Simulation summary

[r2SCAN meta-GGA] Ta2Si (I4/mcm), free-standing 0.65 nm diameter [110] nanowire, 18 atoms per repeat, as Ta12Si6: broken-bond fraction of the ideal bulk-truncated structure (bulk bonds ≤ 3.16 Å) = 36 %, fraction of undercoordinated atoms in the ideal bulk-cut structure = 89 %